Calculated properties

Within GGA-PBEsol, GaIn3O6 (R3, #146) (-1% biaxial strain in the (0001) plane) is found to have a strain energy Es of 2.770 meV/atom and a mean biaxial stress (tension positive) of -3.508 GPa.
SiGe (R-3m, #166) (-1% uniaxial strain along [11-20]) was studied in PET-OMat-S (machine-learned potential), where its strain energy Es equals 0.983 meV/atom and its applied uniaxial stress (σ > 0 for tension) equals -1.395 GPa.
Sn2CuAgNi4 (R-3m, #166) (+0.8% biaxial strain in the (0001) plane) was studied in PET-OMat-S (machine-learned potential), where its strain energy Es equals 1.482 meV/atom and its mean biaxial stress (tension positive) equals 2.096 GPa.
Within MACE-MPA-0 (machine-learned potential), BiCo3InS2 (R-3m, #166) (+3% biaxial strain in the (0001) plane) is found to have a strain energy Es of 12.63 meV/atom and a mean biaxial stress (tension positive) of 3.865 GPa.